First-principles data

P4 Pd6 Y1 (No. 187) by DFT (r2SCAN) => real relative permittivity (n² − k²) at 633 nm -1.5, imaginary permittivity ε″ at 633 nm 13
Ba1 Co3 H2 O10 V2 (No. 166) by r2SCAN+U (remark: Some of its fitted couplings may be false, so none of these values can be relied on) => paramagnetic Curie–Weiss temperature -10 K
Co2 Pd1 Pt3 (No. 164) by DFT (r2SCAN) => net magnetic moment μ 0.00 μB/atom
Ac1 La1 O2 Te1 (No. 107) by DFT (r2SCAN) => G-modulus 33.7 GPa, E 86.9 GPa, Poisson coefficient 0.29, crystallographic density Dx 7.40 g/cm³, modulus of hydrostatic compression 67.4 GPa, A^U 1.0
C₂₂H₂₂Ag₂N₈O₆S₂ (No. 2) by r2SCAN+rVV10 => electron effective mass 9.80 m0
BaCu₂Ge₃O₉·H₂O (No. 63) by r2SCAN+U => ΔHf -1.75 eV per atom
Be1 Cl6 Ge1 Rb2 (No. 160) by r2SCAN+rVV10 => magnitude of the Ge quadrupole coupling constant 37.3 MHz, highest zero-field quadrupole resonance frequency of the Ge nuclei 6.22 MHz
Mg1 Na2 Se4 Zn2 (No. 12) by DFT (r2SCAN) => calculated E_gap 2.08 eV